Simulation summary

formula & space group & system & theory & typical W–W NN distance [Å] & typical interatomic distance from tungsten to the closest rhodium atom [Å] & typical Rh–Rh NN distance [Å] \\
\hline
Rh & Fm-3m & randomly placed W atoms on Rh sites, 12.0 per 100 lattice sites & PBEsol & 2.85 & 2.61 & 2.65 \\